First-principles data

r2SCAN+rVV10 predicts that Ni3Fe3Sb4 in C2/m (remark: the magnetic order is undecided) has a largest atomic moment of 2.92 μB, a magnetisation of 0.58 T, a size of the spin polarisation at Fermi level of 10 % and a lead of parallel spins over the best other order of 0.0 meV per magnetic atom.